Task: estimate the r2SCAN molecular dynamics result for one impact of a neutral 25 eV He atom on bare W(100) (incident along the normal, on a line that passes 1.87 Å from W at the top and 0.60 Å from W 1.5 Å below the top, slab at 0 K, depths below the host's highest atom, negative above it) (remark: one trajectory, not a mean).
Answer: slab kinetic energy at 0.4 fs 0.00 eV, slab kinetic energy at 2.3 fs 0.00 eV, slab kinetic energy at 4.1 fs 0.00 eV, slab kinetic energy at 6.1 fs 0.00 eV, slab kinetic energy at 8 fs 0.00 eV and slab kinetic energy at 10.1 fs 0.01 eV

Task: estimate the r2SCAN molecular dynamics result for one impact of a neutral 48 eV Ar atom on graphite(0001) (incident along the normal, aimed at a point 0.1 Å from the middle of the widest gap between the top atoms, on a line that passes 1.32 Å from C at the top and 1.36 Å from C at the top, slab at 0 K, depths below the host's highest atom, negative above it) (remark: one trajectory, not a mean).
Answer: slab kinetic energy at 229.8 fs 13.52 eV

Task: estimate the r2SCAN molecular dynamics result for one impact of a neutral 50 eV Ar atom on clean m-HfO2(-111) (normal incidence, impact parameters 0.83 Å to O (1.0 Å deep) and 1.46 Å to Hf (1.5 Å deep), slab at 0 K, depth measured from the topmost host atom, positive inward) (remark: one trajectory, not a mean).
Answer: slab kinetic energy at 26.5 fs 15.44 eV, slab kinetic energy at 31.8 fs 18.12 eV, slab kinetic energy at 93.7 fs 18.64 eV, slab kinetic energy at 214.4 fs 16.84 eV, slab kinetic energy at 279.7 fs 15.18 eV and slab kinetic energy at 339.9 fs 15.04 eV

Q: What does r2SCAN molecular dynamics give for one impact of a neutral 15 eV Ar atom on rearranged form of amorphous SiO2 with F (normal incidence, impact parameters 0.56 Å to F (1.4 Å deep) and 0.92 Å to Si (2.3 Å deep), slab at 0 K, depth measured from the topmost host atom, positive inward) (remark: the total energy wasn't well conserved; one trajectory, not a mean; a learned potential made the glass)?
A: The slab kinetic energy at 72.4 fs is 4.60 eV, the slab kinetic energy at 98.1 fs is 6.40 eV, the slab kinetic energy at 218.1 fs is 4.21 eV, the slab kinetic energy at 344.1 fs is 5.07 eV, the slab kinetic energy at 470.1 fs is 3.04 eV and the slab kinetic energy at 596.1 fs is 2.54 eV.